Computed values

1. PtPdNi4 in F-43m, cubic, lattice fixed to that of MnPdNi4: GGA-PBEsol average nearest-neighbour interatomic distance 2.448 Å, ⟨dNN⟩ (Pt site, 16-fold coordination) 2.745 Å
2. IrN2 in P21/c, monoclinic, +1.5% axial strain along [100] at fixed cross-section: HSE average nearest-neighbour interatomic distance 1.623 Å, shortest center-to-vertex distance in the N coordination polyhedron 1.419 Å, longest N bond length in the first coordination shell 1.419 Å